Simulation summary

[WC] double perovskite Ba2CoWO6: formation energy = -2.4 eV per atom
[DFT (PBEsol)] Zr2Nb2C3 (space group C2/m, monoclinic): volume = 13 Å³ per atom
[DFT (r2SCAN)] ScZrSe3 (space group P-6c2, hexagonal): bulk modulus = 47 GPa
[DFT (r2SCAN)] ScIn2GaO6 (space group Cm, monoclinic), neutral Ga_{In} (site 1 of 2), 30-atom host supercell: mean outward shift of the defect site's first shell of neighbours = -0.129 Å, largest shift of a host atom = 0.310 Å
[PET-OMat-S (machine-learned potential)] Ca2Ag4Zn3Al (space group P-4m2), neutral Zn vacancy (5-fold site), 30-atom cell, from the pure elements: formation energy = 0.6 eV
[r2SCAN+D3(BJ)-ATM] Mg2CdZn4O7 (space group Cm, monoclinic), neutral Vac_{Mg} (site 1 of 2), 28-atom host supercell: net spin moment of the cell = 0.000 μB, largest spin moment on one atom = 0.439 μB
[hybrid DFT (HSE06)] magnesium indium oxide (MgIn2O4) (space group Imma, orthorhombic): computed widest gap near the Fermi level = 2.973 eV, computed gap between filled and empty levels = 2.973 eV
[DFT (PBEsol)] BaAl2S2Se2 (space group Cccm, orthorhombic), As_{S}, 1-in-8 replacement: computed widest gap near the Fermi level = 2.189 eV, computed gap between filled and empty levels = 0.131 eV
[DFT (PBEsol)] Hf2S (space group P63/mmc), I substituting for S, 1 in 8: substitution energy = 3.6 eV
[r2SCAN+SOC] Ta2VC2 (space group R-3m, rhombohedral), (11-20) surface plane, 4.6 Å thick layer: density of states within about 0.2 eV of the Fermi level = 0.720 states/eV per atom
[PET-OMat-S (machine-learned potential)] Sr2Zn6Sn3 (space group P31m, trigonal), neutral Vac_{Sn}, 33-atom simulation cell, with respect to the elemental phases: formation energy = 1.1 eV
[rSCAN] GaAl4N5 (space group I-4), (100) surface, 3.5 Å film: ionization potential = 5.8 eV
[DFT (r2SCAN)] GaBiTe2 (space group R-3m), S substituting for Te, 1 in 14 (remark: doubtful: the k-mesh, or the interpolation on it, may be too coarse): lattice constant c = 22.21 Å, change in volume per atom = -0.609 %
[r2SCAN+rVV10] ThCo9Si2 (space group I41/amd), neutral Si vacancy, 24-atom cell: density of states within about 0.4 eV of the Fermi level = 0.911 states/eV per atom, spin polarisation near the Fermi level = -50.94 %, net spin moment of the cell = 26.77 μB, largest spin moment on one atom = 1.802 μB
[PBEsol+SOC] zircon-type neodymium chromate(V), (110) surface plane, 5.1 Å thick layer: surface energy = 0.6 J/m²
[PET-OMat-S (machine-learned potential)] TiFe2Rh (space group F-43m, cubic): shear modulus (Hill average) = 64.89 GPa, Young's modulus (Hill average) = 173.1 GPa, elastic constant C11 = 231.3 GPa, elastic constant C12 = 144.9 GPa, elastic constant C44 = 85.22 GPa, Poisson's ratio (Hill average) = 0.334
[DFT (r2SCAN)] InGaN2 (space group Cc, monoclinic), neutral Vac_{Ga} (site 2 of 2), 32-atom host supercell: mean outward shift of the defect site's first shell of neighbours = 0.262 Å, largest shift of a host atom = 0.362 Å
[hybrid DFT (HSE06)] Tl4InI5 (space group Immm), (010) surface, 10.3 Å film: computed band gap = 2.8 eV
[r2SCAN0] YTiSi2O7 (space group C2, monoclinic), neutral Vac_{O} (site 4 of 4), 33-atom host supercell: computed widest gap near the Fermi level = 4.213 eV, computed gap between filled and empty levels = 4.213 eV, net spin moment of the cell = 3 μB, largest spin moment on one atom = 0.794 μB
[r2SCAN+rVV10] FeCoNi3Pt3 (space group C2/m): net magnetic moment = 1.2 μB per atom
[r2SCAN+D3(BJ)] HfTa2TiO8 (space group Cm, monoclinic), neutral Vac_{Ta} (site 1 of 2), 36-atom simulation cell, with respect to the elemental phases: formation energy = 1.2 eV
[DFT (PBEsol)] Ta6Nb (space group R-3) (remark: without LO-TO splitting): highest zone-center phonon frequency = 168 cm⁻¹
[vdW-DF3-opt1] Cs3AuGe4 (space group Pmmn, orthorhombic), (001) surface plane, 12.2 Å thick layer: ionization potential = 3.0 eV
[hybrid DFT (HSE06)] UPdIn (space group P31m, trigonal): density of states within about 0.4 eV of the Fermi level = 0.470 states/eV per atom, spin polarisation near the Fermi level = 11.95 %, largest spin moment on one atom = 2.062 μB [expt.: UPdIn (ZrNiAl type, P-62m): ordered moment = 1.5 μB (single crystal, for U, square-up +-++- structure below 8.5 K, neutron diffraction)]